1. monoclinic P2N6H10S (P2_1/c): hybrid DFT (HSE06) computed direct band gap 5.65 eV, bandgap calculated with spin–orbit coupling (SOC) 5.65 eV
2. monoclinic ZnBa2GeO (P2_1/m): hybrid DFT (HSE06) computed direct band gap 0.67 eV, bandgap calculated with spin–orbit coupling (SOC) 0.61 eV
3. monoclinic BaAmP2O8 (C2/c): hybrid DFT (HSE06) computed direct band gap 2.10 eV
4. orthorhombic NpSr2S4 (Pbam): hybrid DFT (HSE06) computed direct band gap 2.53 eV
5. orthorhombic MnSr2BaSe4 (Cmcm): hybrid DFT (HSE06) computed direct band gap 2.77 eV
6. triclinic NiZnAg2F6 (P-1): hybrid DFT (HSE06) computed direct band gap 3.82 eV
7. orthorhombic ScLaO2Te (Cmcm): hybrid DFT (HSE06) computed direct band gap 2.34 eV, bandgap calculated with spin–orbit coupling (SOC) 2.04 eV, computed direct band gap with SOC 2.12 eV
8. CsVF5 (C2/c): r²SCAN+U computed direct band gap 1.46 eV